Computed values

At the r2SCAN+rVV10 level, a surface O atom (bonded to H and Al, and to Ta of the adsorbate; donating 2 H bonds to O; 0.3 Å above the adsorbate-free surface's top heavy atom) beside intact adsorbed Ta(OEt)5 on hydroxyl-terminated α-Al$_2$O$_3$(0001) at a bridging OH coverage of 15.3 nm⁻² (surface coverage 0.73 nm⁻²) shows a bond length d(O-H) of 0.99 Å, a bond length d(O-Al) of 1.91 Å, an interatomic distance of the O-Ta bond (substrate to adsorbate) of 2.18 Å and a H-to-acceptor separation in the shortest hydrogen bond donated to oxygen of 1.91 Å. According to r2SCAN + a Boltzmann size-effect model, Pt$_2$W [Immm] (single-crystalline, (101) top surface, in-plane current with I ⟂ [010], specularity parameter p = 0 at all surfaces) (remark: not checked against measurements; its bulk resistivity comes from a calculation that missed its lab check) has a ρ(295 K) of a square wire, w = h = 5 nm of 81.4 μΩ cm, a ρ(295 K) of a square wire, w = h = 10 nm of 58.0 μΩ cm and a ρ(295 K) of a square wire, w = h = 20 nm of 46.0 μΩ cm. According to r2SCAN on r2SCAN+rVV10 geometries, a surface Zn atom (bonded to 3 O, and to O of the adsorbate; level with the adsorbate-free surface's top heavy atom; one of 2 alike) beside reacted hexafluoroacetylacetone (enol) (split into C5HF6O2 (on Zn) and H (on O)) on clean wurtzite ZnO(10$\bar{1}$0) (surface coverage 0.75 nm⁻²) (remark: other products may be lower) has an initial-state Bader charge of Zn (no core hole) of 1.31 e, a Bader charge on Zn in the core-hole state, including the charge of the hole of 1.90 e and a max–min spread in initial-state Zn 2p3/2 chemical shifts among like atoms of 0.30 eV. At the ωB97X-D3(BJ) level, the TS of the protolysis ReF$_6$(g) + HI(g) → ReF$_5$I(g) + HF(g) (on the doublet surface) shows an interatomic distance R(H-F) of the incipient bond of 1.37 Å and a BO_Mayer(H–F) of the forming bond of 0.21. At the r2SCAN+rVV10 level, the band of the O-H stretch of hydrogen-bonded OH bonded to two Hf (the 2nd highest in wavenumber of 3 such; one mode per cell) at the reacting site before the step O-H* + (O)2HfCl2* → (O)3HfCl* + HCl (earlier: HfCl4 binds at O-H and loses Cl as HCl, then the grafted group loses Cl as HCl to another O-H; one surface proton had also moved) on hydroxylated (001) surface of monoclinic HfO$_2$ with 7.6 bridging OH groups per nm² (slab model with a cell area of 1.1 nm²) (remark: such values missed their lab check in r2SCAN+rVV10) shows a harmonic normal-mode frequency of 3321 cm⁻¹ and a ν̃_harm with H replaced by ²H of 2419 cm⁻¹. According to RPBE on r2SCAN geometries, Ir on Ti's site in TiC [Fm-3m] (rich limits set by the pure elements or spontaneous vacancies, ignoring other compounds) (remark: not checked against measurements) has a solution energy of Ir under Ti-rich conditions, relative to bulk Ir of 2.27 eV and a solution energy of Ir under C-rich conditions, relative to bulk Ir of 1.77 eV. At the HSE06 on r2SCAN geometries level, a Zn atom (bonded to 4 O; 3.92 Å from the defect) at an O vacancy with one H 3.9 Å away (charge -1; as H on metal; the missing O was bonded to 1 In, 2 Ga and 1 Zn; the metals nearest to the vacant site are Zn at 1.5 Å, Ga at 1.8 Å, Ga at 2.1 Å, Zn at 2.6 Å and In at 3.6 Å) in amorphous multicomponent oxide with In, Ga and Zn cations in a mole ratio of 2:3:1 (remark: such values missed their lab check; a learned potential made the glass; metals trap two of the electrons, and in HSE06 such forms are almost never as stable as charge +1) shows a ⁶⁷Zn NMR quadrupolar coupling parameter C_Q of 18.3 MHz. At the r2SCAN on r2SCAN+rVV10 geometries level, an F atom (in F5Mo; bonded to Mo; one of 3 alike) of reacted MoF6 (split into F5MoO (with O from the slab, on In) and F (on In)) on In$_2$O$_3$(111) (bixbyite, fluorinated, bridging F at 3.4 nm⁻²) (surface coverage 0.56 nm⁻²) (remark: other products may be lower) shows an initial-state Bader charge of F (no core hole) of -0.55 e and a max–min spread in initial-state F 1s chemical shifts among like atoms of 0.27 eV. At the r2SCAN meta-GGA level, a substitutional aluminum impurity at the silicon site complexed with a substitutional aluminum impurity at the silicon site in hafnon (HfSiO$_4$) (most stable configuration of each charge state) (remark: the pair may not be bound; not checked against measurements) shows a (0/2-) defect level above the top of the valence band of 0.29 eV, a pressure coefficient of the (0/-2) charge transition level with respect to the valence band edge of 7 meV/GPa and a pressure dependence of the (0/-2) level depth below E$_C$, d(E$_C$ − E$_T$)/dP of 17 meV/GPa. At the LAK + Landauer transport level, H in fcc Ir (at the Σ3 (112)[1$\bar{1}$0] STGB) (interstitial solute, N/A = 1.38 nm⁻²) (remark: the same calculation in r2SCAN missed its lab check on pure metals' clean boundaries; may not be converged) shows an excess specific resistance relative to the clean boundary of -0.015 fΩ m², an AR of 0.589 fΩ m², a mean electron reflection probability of 53.6 % and a Landauer conductance per unit cross-sectional area of 0.9103 ×10¹⁵ S/m². At the r2SCAN+rVV10 level, a C adatom with one dangling bond and three Si back-bonds, positioned over a second-layer C, near the 4H-SiC/SiO$_2$ interface on the polar faces (0.5 Å into the amorphous SiO2 from interface 1, the Si face, (0001), of 4H-SiC against SiO2, total charge 0, reaction: C• + HF → C-F + H) (remark: one path at one site in one model; a route with other bond changes is lower; the released atom ends up bonded, not free; an end point may not be fully relaxed; the climb out of an intermediate well exceeds this barrier; more than one step, with one saddle converged; not checked against measurements) shows a reverse barrier of 1.91 eV. At the HSE06 at r2SCAN's lattice level, Cd on Ga's site next to N on P's site in zinc-blende GaP [F-43m] (charge -1, C3v symmetry, local vibrational mode: the highest of 2, 2-fold degenerate) shows an ω$_{harm}$ (64-site cell, 1 k-point) of 554 cm⁻¹. At the ωB97M-V//r2SCAN+rVV10 level, the reaction Ga* + 3 F* + 3 SiI4(g) → GaI3(g) + 3 SiFI3(g) at the added Ga atom (originally bonded to 6 F) on GaF3(01-12) with one added GaF3 unit (2.01 nm² cell) (remark: r2SCAN+rVV10 missed its lab check on which materials etch) shows an overall reaction energy, normalized per atom removed of -0.64 eV. According to r2SCAN meta-GGA, copper replacing silicon at the Frank partial dislocation bordering an inserted extra plane in Si [Fd$\bar{3}$m] (Burgers vector 1/3⟨111⟩, line along ⟨110⟩, fault plane (111), core structure: 5/7 ring, with every atom fourfold, one defect per 15.4 Å of line) has a shortest interatomic distance from Cu in the bulk crystal (charge state -1) of 2.28 Å and a Löwdin partial charge of Cu in the bulk for the -1 charge state of 0.78 e. According to HSE06 hybrid DFT, a substitutional cobalt impurity at the zirconium site in baddeleyite (ZrO$_2$) (charge -2, spin 3/2, about C1 symmetry, nucleus: O with 2 Zr at 1.99 to 2.07 Å and 1 Co at 2.10 Å, 2.1 Å from the atom with the most spin) has a smallest-magnitude principal value of the ¹⁷O hyperfine tensor of -10.3 MHz, an intermediate-magnitude principal value of the ¹⁷O hyperfine tensor of -10.4 MHz, a ¹⁷O principal hyperfine coupling constant (largest in magnitude) of -17.1 MHz and a core contribution to the ¹⁷O Fermi contact term of 1.08 MHz. At the RPBE//r2SCAN+rVV10 level, H/Co(0001) with 6.3 H atoms nm⁻² adsorbed on the originally clean surface (in-plane supercell area: 0.63 nm2) (remark: r2SCAN+rVV10 missed its lab check on level shifts) shows a φ of 4.81 eV and a work function change upon surface modification of -0.02 eV. At the DD-PBE0 on HSE06 geometries level, a substitutional magnesium impurity at the silicon site complexed with a substitutional phosphorus impurity at the silicon site in β-Si$_3$N$_4$ [P6$_3$/m] (charge +1, spin 1, about C1 symmetry, nucleus: N with 2 Si at 1.72 to 1.74 Å and 1 Mg at 1.98 Å, 3.17 Å from the atom with the most spin) shows an isotropic hyperfine parameter A$_{iso}$ of ¹⁴N of 9.94 MHz, a dipolar hyperfine coupling T of ¹⁴N (A∥ = A$_{iso}$ + 2T) of 17.0 MHz, a C$_Q$(¹⁴N) of 4.85 MHz and a net spin within the atom's Voronoi cell of 0.717 electrons. According to PBEsol ΔSCF on r2SCAN+rVV10 geometries, a C atom (in C5H7CuO2; bonded to H and 2 C) of the adsorbed product of the step O-H* + Cu(acac)2 → O-Cu(acac)* + Hacac on α-cristobalite SiO$_2$(101) surface with 4.9 single silanol groups per nm² (surface coverage 0.61 nm⁻²) (remark: not checked against measurements; the product may have lower forms) has a C 1s core-level shift with respect to C bound to 4 H atoms in gaseous CH$_4$ of -0.57 eV. According to r2SCAN+rVV10, the reaction Zn-O + H2O → Zn-OH + H-O of one molecule with one Zn-O bond in amorphous ZnSnO3 (at one 2.01 Å bond picked for a low transition state, with the attacked Zn bonded to 4 O, and the leaving O to 2 Sn and 1 Zn at angles of 98° and 132° to the bond) (remark: this method missed its lab check on reaction energies; a learned potential made the glass; other bonds change too; the search is unsure in glasses with a metal; includes a lasting rearrangement of the glass) has a reaction free energy ΔG (T = 25 °C, p = 1 bar for each gas) of 0.29 eV, a reaction free energy ΔG (T = 400 °C, p = 1 bar for each gas) of 0.93 eV and a reaction free energy ΔG (T = 900 °C, p = 1 bar for each gas) of 1.75 eV. At the TASK level, an As dangling bond (backed by one Al, one Ga and one In) with added O near the interface of Al2O3 on As-terminated In0.5Ga0.5As(001) (0.8 Å into the In0.5Ga0.5As from interface 2, the lower As-terminated (001) face of In0.5Ga0.5As against Al2O3) (remark: one site in one model; a metastable level in HSE06; a lower structure may be missing; the passivant also bonds to other atoms; the same calculation in HSE06 missed its lab check) shows a defect transition level (+1/0) above E$_V$ of In$_{0.5}$Ga$_{0.5}$As of 0.53 eV. At the transition-state theory on r2SCAN+rVV10 level, the reaction Si2H6(g) → SiH3* + SiH3* (dissociative adsorption) at two atoms of one trimer (bare As and bare As) on bare GaAs(111)B surface in its (2×2) phase (1.66 nm² simulation cell) (remark: this method missed its lab check on barriers) shows a log10 of the rate in s⁻¹ per unoccupied site for gas-phase reactant at 1 Torr crossing the barrier at 400 °C of -9.5, a log10 of the rate in s⁻¹ per unoccupied site for gas-phase reactant at 1 Torr crossing the barrier at 550 °C of -7.3, a log10 of the rate in s⁻¹ per unoccupied site for gas-phase reactant at 1 Torr crossing the barrier at 700 °C of -5.7, a log10 of the rate constant in s⁻¹ from the adsorbed state at 400 °C of -1.7, a log10 of the rate constant in s⁻¹ from the adsorbed state at 550 °C of 0.9 and a log10 of the rate constant in s⁻¹ from the adsorbed state at 700 °C of 2.7. According to PBE0-D3(BJ)/SMD//B3LYP-D4, aqueous-phase Si–N bond breaking by HF in silicon nitride modeled by the Si(OH)$_3$-NH$_2$ cluster (no further explicit waters, etchant at 1 mol/L, associative path) (remark: this method missed its lab check; the change with temperature is unreliable; ωB97M-V's Si-N barriers are far below those from measured etch rates) has a common logarithm of the transition-state theory (TST) rate per bond per second in 1 molar etchant at 80 °C of 9.2. According to rev-vdW-DF2, Cu(dmap)2 adsorbed on Al-terminated θ-CuAl2(001) precovered with 2.7 CH3CH(CH2)CH3 per nm² (1.83 nm² cell, dmap: 1-dimethylamino-2-propoxide) (remark: the surface itself rearranges; the layer rearranges into a higher form than its reference, and a lower one may exist; the search may have missed a lower arrangement of the layer) has a maximum C–N bond distance in the adsorbate of 1.49 Å and a length of the Cu–N bond in the adsorbed state of 2.10 Å. At the r2SCAN meta-GGA level, Be at the Σ5 (310)[001] symmetric tilt grain boundary in fcc Cu (one solute atom per 0.81 nm²) (remark: only its sign was checked against measurements) shows a Rice-Wang change in work of separation per solute atom, solute at its most stable site on either fracture surface (negative if embrittling) of 0.46 eV and a change in work of separation per unit area (solute at its most stable site on either fracture surface) of 0.09 J/m2. According to RPBE ΔSCF on r2SCAN+rVV10 geometries, a Si atom (bonded to 4 O, and to N of the surface) of intact adsorbed Si(OEt)4 on TaN(100) (cubic, clean, distorted) (surface coverage 0.65 nm⁻²) (remark: its lab check passed, but had no case like this; the thin slab distorts; the surface is metastable, as it has a lower form; the slab is probably too thin, so it may be 0.4 eV off; the hole is probably overscreened in this small cell) has a binding energy of the Si 2p3/2 photoemission line (zero at the Fermi level, calibrated using one measured line) of 103.02 eV. According to r2SCAN+rVV10//rev-vdW-DF2, the β-hydrogen elimination Ru(C2H5)Cp(CO)2* → Ru(C2H4)Cp(CO)2* + H* over Ru(10$\bar{1}$5) precovered with 8.9 NH per nm² (periodic surface cell of 1.69 square nanometres) (remark: the same calculation in rev-vdW-DF2 missed its lab check on clean surfaces' barriers; it binds differently on the clean surface) has an E$_{TS}$(covered) − E$_{TS}$(clean), both relative to the gas phase of 1.54 eV. At the LAK on r2SCAN geometries level, an In atom (neighbours O at 2.06, 2.10, 2.15 and 2.16 Å; nearest metal Zn at 2.91 Å; 1.86 Å from the defect) at an O vacancy with one H 3.8 Å away (charge 0; as H on metal; the missing O was bonded to 1 In and 2 Zn; the metals nearest to the vacant site are Zn at 1.8 Å, In at 1.9 Å, Zn at 2.1 Å, Zn at 2.5 Å and Zn at 3.2 Å) in underdense amorphous InGaZnO$_4$ of density 5.24 g/cm³ (remark: a learned potential made the glass; this form is never the stable one in HSE06) shows an integrated s spin density within the atom's PAW sphere of 0.032 electrons, a p contribution to the atom's net spin in its projector augmented-wave (PAW) sphere of 0.039 electrons and a d-projected spin population within the atomic PAW sphere of 0.018 electrons. At the harmonic transition-state theory on optB88-vdW//rev-vdW-DF2 level, the reaction MoO2Br2* → MoO2Br* + Br* on Mo(321) precovered with 10.8 H per nm² (1.11 nm² cell) (remark: the same calculation in rev-vdW-DF2 missed its lab check on clean surfaces' barriers; the layer rearranges into a higher form than its reference, and a lower one may exist; may be too fast, as any rise to the separated fragments isn't counted) shows a log10 of the reactive uptake coefficient at 300 °C, excluding site blocking by the layer of 0.0. At the level of a mean-field microkinetic model on RPBE//rev-vdW-DF2 (worse than guessing on published processes), thermal ALD of ScSi on Sc/Si-terminated ScSi(010) (axes c < a < b) from Sc(N(CH3)2)3, then SiH3CH3 (doses: 10 Pa for 2 s then 100 Pa for 10 s, with 5 s purges) (remark: this model missed its lab check; the model has no silicide that is richer in Si; growth from the precursor alone may be false; the model has no sink for the precursor's carbon, so any that stays limits growth; saturation is unsure, as dense layers rebuild the surface; no growth of ScSi, with solid SiC favoured; that may be false, as this functional puts deposition too far uphill) shows a net GPC (Sc, 300 °C) of 0.00 atoms/nm². At the HSE06 hybrid DFT level, a Si monovacancy in the vicinity of the Si$_{0.5}$Ge$_{0.5}$(001)/SiO$_2$ interface with Si$_{0.5}$Ge$_{0.5}$ biaxially strained to the Si lattice parameter (Si$_{0.5}$Ge$_{0.5}$ side of interface 1, d = 2.2 Å, NN = 2 Ge + 2 Si) (remark: one site in one model; not converged with the cell's size; this method missed its lab check) shows a vertical trap level above E$_V$ of Si$_{0.5}$Ge$_{0.5}$, charge state 0 → -1 of 0.46 eV, a Franck-Condon shift in the final state of the 0 → -1 charge transition of 0.15 eV, a vertical trap level above E$_V$ of Si$_{0.5}$Ge$_{0.5}$, charge state -1 → 0 of 0.16 eV, a Franck-Condon shift in the final state of the -1 → 0 charge transition of 0.14 eV and a configuration-coordinate difference ΔQ between the 0 and -1 charge states of 2.7 amu^½ Å. At the ωB97X-D3(BJ) level, the oxidative addition Pt(CH$_2$CHCH$_2$)$_2$(g) + CH$_3$OH(g) → PtH(CH$_2$CHCH$_2$)$_2$(CH$_3$O)(g) shows a Hirshfeld stockholder charge of the first reactant's platinum atom of 0.27 e, an internuclear distance of the reacting O–H bond in the second reactant of 0.96 Å, a Mayer bond index for the O-H bond that reacts in the second reactant of 0.98 and a Hirshfeld charge on O in the second reactant of -0.26 e. According to a mean-field microkinetic model on optB88-vdW//rev-vdW-DF2 (worse than guessing on published processes), thermal ALD of CuAl on Al/Cu-terminated η2-CuAl(001) (axes b < c < a) from Cu(hfac)2, then AlH(CH3)2 (doses: 10 Pa for 2 s then 100 Pa for 10 s, with 5 s purges, hfac: hexafluoroacetylacetonate) (remark: this model missed its lab check; the precursor already loosens a ligand as it lands; the model has no sink for the precursor's carbon, so any that stays limits growth; some by-products' volatility is assumed; saturation is unsure, as dense layers rebuild the surface; the cycles deposit an excess of the co-reactant's metal, with solid Al2O3 favoured; the co-reactant alone keeps depositing its own metal; not yet steady) has a net GPC (Al, 300 °C) of 3500 atoms/nm², a net GPC (Cu, 300 °C) of 0.0056 atoms/nm², a net GPC (Al, 400 °C) of 4600 atoms/nm² and a net GPC (Cu, 400 °C) of 0.00 atoms/nm².